Ni2CaAs2 [P4/nmm], -3% biaxial strain in the (001) plane by r²SCAN -> mean atomic volume 15.7 A^3/atom
Sn3S4Te2 [P3m1], on the lattice of Zr3S4Te2 by r²SCAN+D3(BJ) -> electronic DOS in a window of about ±0.2 eV centered on the Fermi energy 0.235 states/eV per atom
La5PSb4 [I4/mmm], +1.2% biaxial strain in the (001) plane by r²SCAN -> mean atomic volume 34.6 A^3/atom
Ga3Al9N2 [P-3m1] by r²SCAN+D3(BJ) -> electronic DOS in a window of about ±0.4 eV centered on the Fermi energy 0.313 states/eV per atom
Ir2FeHf3 [P4/mmm], -2.4% biaxial strain in the (001) plane by PBEsol+SOC (remark: doubtful) -> magnetic moment 0.12 Bohr magnetons per atom
V2Nb2Si4As3P [I4mm] by HSE -> electronic DOS in a window of about ±0.4 eV centered on the Fermi energy 0.160 states/eV per atom
TiTa2NiSi4 [Pmm2], at 3 GPa by GGA-PBEsol -> longest Ti bond length in the first coordination shell 2.864 Å, relative volume change -1.817 %
ZrHfGaC [P3m1] by GGA-PBEsol -> electronic DOS in a window of about ±0.4 eV centered on the Fermi energy 0.370 states/eV per atom
Sc2PBi [P63/mmc] by r²SCAN -> mean atomic volume 22.6 A^3/atom
Al4B3P7 [Imm2], on the lattice of Al4B3As7 by GGA-PBEsol -> directionally averaged hole effective mass (harmonic mean) 0.280 m_e, Voigt–Reuss–Hill shear modulus 60.04 GPa, Hill-averaged Young's modulus 135.5 GPa, Poisson's ratio (Voigt–Reuss–Hill average) 0.128, longitudinal wave speed cL in a polycrystal 7.860 km/s
L12 Fe3Ge by PET-OMat-S (machine-learned potential) -> longitudinal wave speed cL in a polycrystal 5.300 km/s, transverse elastic wave velocity in the polycrystal 2.783 km/s, Debye temperature from elastic constants 404.9 K
YK2AsO4 [P2/m] by MACE-MPA-0 (machine-learned potential) -> frequency of the lowest Γ-point optical mode (negative values denote imaginary frequencies) -262.7 1/cm